- wurtzite H4NF: r²SCAN computed smallest valence-to-conduction band gap at the same k-point 6.811 eV
- Mg2Cu3Ag (R-3m): EAM (force field) (remark: doubtful: the cell and its end members may not have kept one structure) ΔH_mix relative to MgCu2 (Fd-3m) and MgAg2 (Fd-3m) 10.98 meV per atom